Calculated properties

1. triclinic Al2 As3 In4 P2 Sb1 (P1, triclinic): PET-MAD-S 1.6 (machine-learned potential) K0 60 GPa
2. rhombohedral ordered PdTe0.25Se1.75 (R3, rhombohedral): r2SCAN ρ_calc 7.343 g/cm3, mean nearest-neighbor separation 2.493 Å, lattice parameter a 8.911 Å, lattice parameter c 10.91 Å, mean bond length at the Te site for 4-fold coordination 2.640 Å, mean bond length at the Se site for 4-fold coordination 2.584 Å
3. SnGeS2 (Pmc21), sheet, 4 layers: PBE0@PBE (remark: doubtful) E_vac − E_CBM 4.2 eV
4. trigonal Cu2 Hf1 P2 (P-3m1, trigonal), neutral point defect Cu_i, vs. pure elements, 30 atoms/cell: PET-MAD-S 1.6 (machine-learned potential) ΔEf 0.8 eV
5. rock-salt lead selenide (Fm-3m, cubic), (110) surface, thickness t = 6.4 Å: LDA mean nearest-neighbor separation 2.947 Å, film thickness t from the outermost nuclear positions 4.088 Å, minimum interatomic distance 2.940 Å
6. orthorhombic Al1 In2 N5 Sc2 (Imm2, orthorhombic): PBEsol lattice parameter a 3.150 Å, lattice constant b 4.535 Å, lattice parameter c 15.75 Å, ρ_calc 6.148 g/cm3, mean nearest-neighbor separation 2.183 Å, minimum interatomic distance 2.073 Å
7. orthorhombic Bi1 Li1 Se1 Te1 (Pmn21, orthorhombic), (100) surface, thickness t = 6.7 Å: PBEsol E_vac − E_CBM 4.3 eV
8. monoclinic Cl4 Mn1 Zn1 (C2/m, monoclinic): rVV10 hole effective mass mh* harmonically averaged over directions 1.550 mₑ, modulus of rigidity (Hill average) 12.16 GPa, E_Hill 31.76 GPa, maximum spin magnetic moment on a single atom 4.351 μ_B
9. rhombohedral Al3 As2 In2 P3 (R3m, rhombohedral), (11-20) surface, thickness t = 8.1 Å: LAK E_vac − E_VBM 5.8 eV
10. monoclinic As4 I3 P3 (Cm, monoclinic): PBE+D3(BJ) mean interlayer distance 7.063 Å
11. trigonal ordered Sn0.25Ge0.75 (P3m1, trigonal), (11-20) surface, 4.2-Å-thick slab passivated with hydrogen: PBEsol film thickness t between the outermost non-hydrogen atom centers 2.153 Å, shortest distance between non-H atoms 2.430 Å
12. Y3InC (Pm-3m), N substituting for C, 25% N: r2SCAN lattice parameter a 4.892 Å, doped-site bond distance d_avg, averaged over the 6 nearest neighbours 2.444 Å, ΔV_atom/V_atom -1.615 %
13. monoclinic ordered Zr0.5Ti0.5O2 (P2/c, monoclinic): rigid-ion Morse (force field) average volume per atom 13 Å3/atom
14. CoCuSn2 (P-3m1): PBEsol (remark: without LO-TO splitting) top zone-centre optical mode 249 cm^-1
15. α-SnO (P4/nmm), sheet, 3 layers: LDA E_vac − E_CBM 4.3 eV [observed: SnO (P4/nmm): electron affinity 3.8 eV (printed film about 4 nm thick, UPS)]
16. CoNiB (Fmmm), (110) surface, 3.6 Å film: PBEsol surface energy σ 2.8 J m⁻²
17. zinc-blende ZnS (F-43m), (110) surface, 7.7 Å film: r2SCAN (remark: doubtful: it includes the strain energy of another functional's geometry) surface energy σ 0.5 J m⁻²
18. rock-salt gallium nitride (Fm-3m, cubic), neutral point defect N_i, supercell size: 32 atoms, chemical potential limit: Ga-rich: MACE-MPA-0 (machine-learned potential) ΔEf 2.4 eV
19. monoclinic ordered Si0.5Ge0.5 (Cm, monoclinic), neutral point defect V_Ge (site 3 of 4), -2% biaxial strain in the (11-20) plane (cubic {110}), 32-atom supercell, Ge-rich conditions: WC (remark: doubtful: it includes the strain energy of another functional's geometry) ΔEf 1.9 eV
20. monoclinic Y2O3 (yttria) (P21/m, monoclinic): revPBE (remark: doubtful: it includes the strain energy of another functional's geometry) ΔEf -3.3 eV per atom [observed: Y2O3 (C): formation enthalpy -1905.3 kJ/mol (298 K)]
21. monoclinic Mo1 Nb1 S4 (Cm, monoclinic), point defect Te_S (site 3 of 4), 1/24 substitution: optB88-vdW near-Fermi-level density of states (DOS, window half-width ≈ 0.4 eV) 0.530 states/eV per atom
22. orthorhombic Ba2 I2 O1 (Ibam, orthorhombic), neutral point defect V_O, vs. pure elements, 30 atoms/cell: PBE+D3 (remark: doubtful: it includes the strain energy of another functional's geometry) ΔEf 6.2 eV
23. cubic ordered AgI0.75Br0.25 (Pm-3m, cubic): vdW-DF2 ΔEf -0.6 eV per atom
24. orthorhombic Ag2 Ge1 Si1 Ti2 (Pmn21, orthorhombic), (100) surface, thickness t = 3.8 Å: LDA work function φ 4.4 eV
25. hexagonal CrSi2 (chromium disilicide) (P6422, hexagonal), (0001) surface, thickness t = 8.4 Å: r2SCAN work function φ 4.2 eV [observed: CrSi2 (P6222): work function 3.7 eV]
26. Ti2CN (P4/mmm), (110) surface, 8.6 Å film: PBE near-Fermi-level density of states (DOS, window half-width ≈ 0.2 eV) 0.270 states/eV per atom
27. tetragonal Hf1 O6 Sr2 Ti1 (I4/m, tetragonal), (100) surface, thickness t = 8.5 Å: PBE E_vac − E_VBM 6.0 eV
28. rhombohedral ordered GaP0.5Sb0.5 (R3m, rhombohedral), neutral point defect H_i, vs. pure elements, 28 atoms/cell: MACE-MPA-0 (machine-learned potential) ΔEf 0.7 eV
29. SnSe2 (tin diselenide), nanosheet: PBEsol lattice parameter a 3.804 Å, mean nearest-neighbor separation 2.710 Å, vertical distance between the top and bottom atoms 3.177 Å, mean bond length at the Se site for 3-fold coordination 2.710 Å
30. Mo1 S1 Te3 W1, nanosheet: optB88-vdW calculated energy gap 0.0 eV
31. CaMgSi (Pnma), (001) surface, 8.2 Å film: PBEsol mean nearest-neighbor separation 2.751 Å, film thickness t from the outermost nuclear positions 6.957 Å, minimum interatomic distance 2.653 Å
32. β-TiCl3 (P63/mcm), neutral Ti vacancy, 24-atom cell: PBEsol net spin magnetic moment per cell 0.000 μ_B, maximum spin magnetic moment on a single atom 0.000 μ_B